compound; functional; remark; result
a single Cu adatom on Co(10-10); r²SCAN+rVV10; this method missed its lab check on barriers; "adatom migration barrier for hopping in the most favourable direction 0.056 eV; second-lowest directional hopping barrier for surface diffusion 0.791 eV; Ea for exchange with a surface atom 0.974 eV"
lone Ru adatom on the Ni-alloyed W(110) surface, with Ni in 25% of top-layer sites; r²SCAN+rVV10; "not checked against measurements; the added element's arrangement is assumed"; "adatom migration barrier for hopping in the most favourable direction 0.924 eV; Ea for exchange with a surface atom 1.316 eV"